DFT results

Within PBE, BaFeSnTe4 (space group I-4, #82) is found to have a density of 5.093 g/cm³, a mean nearest-neighbour distance of 2.780 angstrom, an a-axis lattice constant of 8.768 angstrom, a unit-cell parameter c of 6.975 angstrom and a mean bond length between the Fe site and its 4 nearest neighbours of 2.619 angstrom.